Relaxed structures from a DFT study of Ga on Al's site next to interstitial O in Al2O3 (R-3c)

They can include metastable forms, forms that only their symmetry keeps from distorting, and reference structures, such as a clean host or a free molecule. Many lattices were held, and may come from another functional. Learned potentials proposed many of the starting structures, and made any amorphous part.

A supercell with the defect (31 Al, 1 Ga and 49 O atoms, charge +1, net moment 1 μB), relaxed in r2SCAN:
81
Lattice="4.7596 8.2438 0 9.5191 0 0 4.7596 -2.7479 -8.6642" pbc="T T T"
Al 14.153 0.266 -8.625
Al 9.518 0 -8.425
Al 11.884 4.11 -8.426
Al 16.675 4.134 -8.428
O 5.699 -1.788 -7.683
O 12.555 -0.05 -7.651
O 10.443 -1.368 -7.581
O 7.802 -0.13 -7.611
O 10.232 1.466 -7.57
O 15 1.614 -7.642
O 8.057 2.744 -7.582
O 12.813 2.766 -7.586
O 10.242 3.955 -7.559
O 15.018 4.051 -7.601
O 12.661 5.594 -7.606
O 17.394 5.617 -7.562
O 5.153 -0.644 -7.215
Al 7.111 1.386 -6.76
Al 11.888 1.398 -6.729
Al 14.316 5.488 -6.742
Al 9.432 5.307 -6.621
Al 9.515 2.671 -6.251
Al 14.271 2.762 -6.27
Al 11.888 -1.384 -6.243
Ga 7.238 -1.422 -6.1
O 3.994 -1.56 -5.356
O 8.917 -1.495 -5.377
O 6.403 0.132 -5.386
O 11.19 0.109 -5.411
O 8.588 1.331 -5.418
O 13.367 1.358 -5.441
O 6.401 2.625 -5.426
O 11.172 2.614 -5.405
O 8.78 4.146 -5.378
O 13.546 4.24 -5.419
O 10.935 5.432 -5.375
O 15.752 5.469 -5.418
Al 4.738 -0.02 -4.568
Al 7.123 4.098 -4.572
Al 11.91 4.092 -4.552
Al 9.557 0.012 -4.54
Al 7.136 1.37 -4.087
Al 11.919 1.366 -4.098
Al 14.301 5.491 -4.072
Al 9.505 5.491 -4.024
O 3.31 0.004 -3.255
O 5.486 1.263 -3.252
O 10.261 1.26 -3.253
O 7.855 2.856 -3.257
O 5.675 4.115 -3.251
O 12.634 5.388 -3.254
O 8.073 0.001 -3.245
O 12.626 2.855 -3.244
O 10.448 4.113 -3.238
O 7.844 5.381 -3.248
O 10.257 6.984 -3.245
O 15.017 6.987 -3.232
Al 9.513 2.737 -2.482
Al 4.762 2.747 -2.411
Al 7.142 6.88 -2.409
Al 11.915 6.875 -2.402
Al 4.782 0.013 -1.943
Al 9.522 0.011 -1.911
Al 7.105 4.147 -1.946
Al 11.896 4.132 -1.917
O 8.776 4.133 -1.169
O 1.665 -0.107 -1.097
O 6.425 -0.1 -1.087
O 4.055 1.496 -1.1
O 8.787 1.542 -1.092
O 6.214 2.762 -1.092
O 10.949 2.757 -1.065
O 4.022 4.008 -1.078
O 6.4 5.618 -1.077
O 11.182 5.636 -1.1
O 8.592 6.909 -1.1
O 13.367 6.887 -1.066
Al 2.438 1.372 -0.308
Al 7.129 1.384 -0.253
Al 9.534 5.611 -0.257
Al 4.753 5.491 -0.236

A supercell with the defect (31 Al, 1 Ga and 49 O atoms, charge +1, net moment 1 μB), relaxed in HSE06:
81
Lattice="4.7596 8.2438 0 9.5191 0 0 4.7596 -2.7479 -8.6642" pbc="T T T"
Al 14.145 0.275 -8.617
Al 9.517 0 -8.423
Al 11.883 4.112 -8.421
Al 16.674 4.135 -8.426
O 5.664 -1.799 -7.709
O 10.441 -1.368 -7.582
O 7.796 -0.135 -7.609
O 12.561 -0.054 -7.648
O 10.228 1.464 -7.57
O 14.995 1.612 -7.639
O 8.055 2.744 -7.581
O 12.812 2.767 -7.585
O 10.24 3.95 -7.557
O 15.017 4.051 -7.6
O 12.649 5.604 -7.598
O 17.393 5.613 -7.559
O 5.18 -0.679 -7.233
Al 7.108 1.388 -6.763
Al 11.889 1.391 -6.735
Al 14.316 5.488 -6.746
Al 9.424 5.292 -6.613
Al 14.269 2.761 -6.269
Al 11.891 -1.382 -6.244
Al 9.516 2.664 -6.25
Ga 7.25 -1.417 -6.079
O 3.997 -1.562 -5.358
O 8.921 -1.494 -5.374
O 6.4 0.129 -5.389
O 11.191 0.109 -5.41
O 8.587 1.328 -5.417
O 13.367 1.36 -5.438
O 6.401 2.623 -5.426
O 11.173 2.613 -5.406
O 8.781 4.14 -5.373
O 13.546 4.242 -5.42
O 10.937 5.438 -5.383
O 15.753 5.469 -5.417
Al 4.737 -0.019 -4.568
Al 7.122 4.097 -4.573
Al 11.91 4.092 -4.555
Al 9.562 0.014 -4.538
Al 7.136 1.369 -4.086
Al 11.921 1.368 -4.1
Al 14.304 5.492 -4.071
Al 9.504 5.493 -4.02
O 3.312 0.004 -3.256
O 5.487 1.262 -3.253
O 10.262 1.261 -3.252
O 7.854 2.856 -3.256
O 5.676 4.116 -3.251
O 12.634 5.389 -3.256
O 8.074 0.001 -3.245
O 12.626 2.856 -3.244
O 10.449 4.114 -3.239
O 7.844 5.382 -3.246
O 10.258 6.985 -3.244
O 15.018 6.988 -3.23
Al 9.513 2.737 -2.481
Al 4.763 2.748 -2.412
Al 7.143 6.882 -2.408
Al 11.917 6.875 -2.4
Al 4.785 0.013 -1.942
Al 9.521 0.012 -1.909
Al 7.104 4.149 -1.944
Al 11.896 4.132 -1.916
O 8.776 4.135 -1.169
O 1.666 -0.108 -1.098
O 6.427 -0.098 -1.086
O 4.058 1.496 -1.101
O 8.785 1.544 -1.093
O 6.211 2.764 -1.095
O 10.948 2.757 -1.064
O 4.02 4.008 -1.077
O 6.4 5.619 -1.075
O 11.183 5.637 -1.099
O 8.593 6.912 -1.097
O 13.368 6.887 -1.066
Al 2.444 1.372 -0.317
Al 7.129 1.391 -0.252
Al 9.535 5.614 -0.256
Al 4.752 5.49 -0.236

A supercell with the defect (31 Al, 1 Ga and 49 O atoms, charge +1, net moment 1 μB), relaxed in PBEsol:
81
Lattice="4.7596 8.2438 0 9.5191 0 0 4.7596 -2.7479 -8.6642" pbc="T T T"
Al 14.158 0.259 -8.611
Al 9.516 -0.002 -8.421
Al 11.883 4.11 -8.425
Al 16.674 4.132 -8.426
O 5.69 -1.804 -7.721
O 10.445 -1.368 -7.582
O 7.799 -0.134 -7.609
O 12.557 -0.055 -7.646
O 10.232 1.465 -7.57
O 15.001 1.615 -7.639
O 8.058 2.744 -7.58
O 12.815 2.764 -7.587
O 10.242 3.95 -7.558
O 15.016 4.05 -7.599
O 12.657 5.599 -7.607
O 17.391 5.619 -7.563
O 5.175 -0.658 -7.202
Al 7.11 1.383 -6.761
Al 11.888 1.399 -6.73
Al 14.314 5.491 -6.742
Al 9.433 5.313 -6.627
Al 14.271 2.763 -6.268
Al 11.888 -1.381 -6.242
Al 9.514 2.673 -6.248
Ga 7.24 -1.415 -6.093
O 3.989 -1.561 -5.351
O 8.917 -1.493 -5.38
O 6.406 0.133 -5.384
O 11.19 0.113 -5.41
O 8.585 1.332 -5.417
O 13.367 1.36 -5.44
O 6.402 2.624 -5.424
O 11.173 2.616 -5.405
O 8.784 4.149 -5.373
O 13.545 4.244 -5.42
O 10.934 5.442 -5.385
O 15.749 5.471 -5.417
Al 4.737 -0.021 -4.571
Al 7.123 4.101 -4.573
Al 11.909 4.096 -4.557
Al 9.557 0.015 -4.541
Al 7.136 1.374 -4.082
Al 11.919 1.369 -4.095
Al 14.301 5.491 -4.07
Al 9.502 5.491 -4.023
O 3.311 0.004 -3.254
O 5.485 1.261 -3.253
O 10.262 1.26 -3.251
O 7.854 2.859 -3.253
O 5.675 4.114 -3.25
O 12.633 5.388 -3.257
O 8.073 0.003 -3.245
O 12.625 2.858 -3.244
O 10.452 4.116 -3.242
O 7.841 5.379 -3.247
O 10.256 6.985 -3.246
O 15.014 6.989 -3.233
Al 9.514 2.74 -2.478
Al 4.761 2.747 -2.412
Al 7.141 6.879 -2.412
Al 11.914 6.875 -2.404
Al 4.781 0.011 -1.941
Al 9.521 0.012 -1.908
Al 7.105 4.144 -1.942
Al 11.897 4.131 -1.916
O 8.781 4.129 -1.171
O 1.667 -0.113 -1.102
O 6.425 -0.104 -1.087
O 4.056 1.496 -1.099
O 8.787 1.541 -1.091
O 6.213 2.761 -1.09
O 10.949 2.756 -1.067
O 4.023 4.005 -1.077
O 6.4 5.617 -1.077
O 11.183 5.635 -1.099
O 8.59 6.908 -1.099
O 13.366 6.886 -1.067
Al 2.434 1.371 -0.311
Al 7.129 1.381 -0.254
Al 9.533 5.607 -0.26
Al 4.753 5.489 -0.238

A supercell with the defect (31 Al, 1 Ga and 49 O atoms, charge +1, net moment 1 μB), relaxed in RPBE:
81
Lattice="4.7596 8.2438 0 9.5191 0 0 4.7596 -2.7479 -8.6642" pbc="T T T"
Al 14.163 0.255 -8.603
Al 9.515 -0.002 -8.421
Al 11.883 4.107 -8.425
Al 16.673 4.131 -8.426
O 5.658 -1.828 -7.765
O 10.44 -1.367 -7.582
O 7.799 -0.127 -7.612
O 12.564 -0.055 -7.642
O 10.234 1.458 -7.569
O 15.004 1.612 -7.637
O 8.054 2.744 -7.58
O 12.811 2.763 -7.586
O 10.244 3.946 -7.558
O 15.017 4.054 -7.599
O 12.656 5.597 -7.61
O 17.388 5.613 -7.562
O 5.201 -0.67 -7.195
Al 7.111 1.388 -6.759
Al 11.889 1.398 -6.729
Al 14.312 5.491 -6.743
Al 9.429 5.308 -6.629
Al 14.271 2.765 -6.266
Al 11.886 -1.381 -6.242
Al 9.515 2.671 -6.248
Ga 7.238 -1.406 -6.087
O 8.922 -1.488 -5.38
O 6.402 0.144 -5.374
O 11.189 0.11 -5.409
O 8.59 1.332 -5.417
O 13.371 1.362 -5.438
O 6.4 2.632 -5.423
O 11.171 2.62 -5.404
O 8.781 4.144 -5.373
O 13.541 4.242 -5.421
O 10.931 5.439 -5.393
O 15.753 5.471 -5.416
O 3.984 -1.556 -5.35
Al 4.734 -0.018 -4.566
Al 7.122 4.102 -4.572
Al 11.908 4.097 -4.557
Al 9.559 0.018 -4.539
Al 7.136 1.377 -4.078
Al 11.92 1.37 -4.095
Al 14.302 5.492 -4.07
Al 9.501 5.491 -4.024
O 3.308 0.005 -3.254
O 10.264 1.265 -3.25
O 7.857 2.856 -3.251
O 12.634 5.393 -3.26
O 8.07 0.003 -3.245
O 5.486 1.266 -3.249
O 12.627 2.856 -3.243
O 5.671 4.114 -3.249
O 10.447 4.117 -3.242
O 7.843 5.382 -3.246
O 10.26 6.981 -3.248
O 15.016 6.985 -3.233
Al 9.514 2.741 -2.474
Al 4.761 2.748 -2.411
Al 7.142 6.878 -2.412
Al 11.915 6.875 -2.403
Al 4.782 0.011 -1.939
Al 9.521 0.011 -1.908
Al 7.107 4.143 -1.939
Al 11.896 4.131 -1.916
O 8.78 4.128 -1.165
O 1.669 -0.114 -1.11
O 6.423 -0.1 -1.087
O 4.055 1.493 -1.099
O 8.783 1.536 -1.093
O 6.217 2.761 -1.088
O 10.953 2.754 -1.067
O 4.02 4.009 -1.077
O 6.399 5.611 -1.076
O 11.182 5.631 -1.099
O 8.596 6.906 -1.099
O 13.371 6.886 -1.066
Al 2.435 1.369 -0.315
Al 7.129 1.381 -0.254
Al 9.534 5.605 -0.258
Al 4.753 5.488 -0.237
